Computed values

## Cu2Ag3 (#12)
HSE results
remark: doubtful: it relaxed to a cell whose proportions differ from the given one's by over 8%
E_f: 0.08 eV per atom